First-principles data

Compound & Space group & Case & Theory & Remark & Result & experimental value \\
\hline
Ga6AlScO12 & P1, No. 1 & biaxial ε∥ = +0.75%, (001) plane & DFT-PBE & - & energy relative to the unstrained structure 0.975 meV/atom; mean in-plane normal stress in the tension-positive convention 1.945 GPa & - \\
GeHfO3 & Amm2 & - & SevenNet-0 (machine-learned potential) & - & cell volume per atom 14.0 Å^3/atom & - \\
Mg2CdZnO4 & P4/mmm & -1.5% biaxial strain in the (100) plane & MACE-MPA-0 (machine-learned potential) & - & lowest zone-center optical phonon frequency (negative if imaginary) 59.40 cm-1 & - \\
ZnCd2SeTe2 & P3m1, No. 156 & - & DFT-PBE & - & electron band mass 0.06 m0 & - \\
LiOH & P4/nmm, No. 129 & uniaxial strain ε = -1.6% along [110] & PBE+D3(BJ) & - & energy relative to the unstrained structure 0.683 meV/atom; stress along the uniaxial loading direction (positive for tension) -1.288 GPa & - \\
SnMoTe4 & P21/m & at 2 GPa & PBE+D3(BJ) & - & N(E) within ~0.4 eV of EF 0.585 states/eV per atom & - \\
Na3V3CrO8 & C2/m & - & PBE+U & - & net magnetization 0.13 μB per atom & - \\
ZrMoN2 & R-3m & +1.5% uniaxial strain along [1-100] & DFT-PBE & - & N(E) within ~0.2 eV of EF 0.562 states/eV per atom; average vF 4.468 10⁵ m/s; energy relative to the unstrained structure 1.885 meV/atom; stress along the uniaxial loading direction (positive for tension) 3.463 GPa & - \\
MnSr2SbO6 & I4/mmm, No. 139 & - & PBE+U & - & maximum atom-resolved spin moment 3.830 μB & - \\
CrSnS4 & Cmmm & - & DFT-PBE & - & E_form -0.27 eV atom⁻¹ & - \\
ordered W0.5Mo0.5Se3 & P4mm, No. 99 & - & DFT-r2SCAN & - & theoretical density 4.490 g/cm^3; ⟨dNN⟩ 2.337 Å; cell length a 6.653 Å; c-axis length 6.296 Å; mean first-shell distance at the Se site 2.401 Å & - \\
Al3Ga4N4Sb3 & Cm, No. 8 & - & DFT-r2SCAN & - & N(E) within ~0.4 eV of EF 0.156 states/eV per atom & - \\
hexagonal diamond Si & - & - & DFT-HSE06 & - & computed minimum direct energy gap 1.723 eV & Si (Fd-3m): smallest direct gap 3.4 eV (298 K, at Γ) \\
GePbCSn & P-4m2 & -0.8% biaxial strain in the (001) plane & DFT-PBE & - & cell length a 3.992 Å; c-axis length 12.09 Å; theoretical density 7.079 g/cm^3; ⟨dNN⟩ 2.440 Å; shortest Sn–neighbor distance in the first coordination shell 2.295 Å; maximum distance from Sn to its first-shell neighbors 2.619 Å & - \\
Pb2ScSbO6 & P4/mmm, No. 123 & - & DFT-r2SCAN & - & E_form -2.01 eV atom⁻¹ & - \\
PbSbAsO6 & P312, No. 149 & - & HSE06@PBE & - & computed bandgap 3.12 eV & - \\
SnGeSb4Se8 & Cm, No. 8 & - & HSE06@PBE & - & computed bandgap 0.38 eV & - \\
Ga2AlNAs2 & P3m1 & - & DFT-PBE & - & lowest zone-center optical phonon frequency (negative if imaginary) 54.72 cm-1 & - \\
LiNbO3 & Pnma & - & MS2 & doubtful: it includes the strain energy of another functional's geometry & E_form -2.51 eV atom⁻¹ & LiNbO3 (R3c): formation enthalpy -1338 kJ/mol \\
ordered Hf0.5Zr0.5N & P4/nmm, No. 129 & lattice parameters set to HfTiN2 values & DFT-PBE & - & N(E) within ~0.2 eV of EF 0.279 states/eV per atom & - \\
InSc4YN6 & Cm, No. 8 & - & DFT-PBEsol & - & hole effective mass mh* harmonically averaged over directions 0.644 m0; isotropic shear modulus μ (Hill approximation) 131.3 GPa; polycrystalline Young's modulus (Hill) 322.1 GPa; ν (Hill average) 0.226; speed of sound (longitudinal, polycrystalline) 8.272 km s⁻¹ & - \\
MgZn4O5 & R3m & - & DFT-PBE & - & electron band mass 0.18 m0 & - \\
W3V2N5 & P-6m2, No. 187 & - & DFT-r2SCAN & - & N(E) within ~0.2 eV of EF 0.372 states/eV per atom & - \\
defect chalcopyrite Ga2ZnS4 & I-4, No. 82 & biaxial ε∥ = +2%, (001) plane & PET-OMAD-S+D3(BJ) (machine-learned potential) & - & energy relative to the unstrained structure 3.266 meV/atom; mean in-plane normal stress in the tension-positive convention 1.282 GPa & - \\